Computed values

FeGa12Tb4 in Im-3m was studied in r2SCAN, where its L* value equals 83, its a* coordinate in CIELAB color space equals 0.00, its CIE 1976 b* coordinate equals -1 and its chroma in the CIE L*a*b* colour space equals 1. Within r2SCAN, AlNi2 in C2/m is found to have a L* value of 81, an a* coordinate in CIELAB color space of -1, a CIE 1976 b* coordinate of 8 and a chroma in the CIE L*a*b* colour space of 8.